Formula	Space group	Method	Heat of formation [eV per atom]
Sr5Ta4O15	P-3m1	r²SCAN	-3.31
monoclinic BaSiSe3	C2/m	r²SCAN+rVV10	-1.33
NiAs-type LaI	-	r²SCAN+rVV10	-1.29
tugtupite (Na4BeAlSi4O12Cl)	-	r²SCAN	-2.84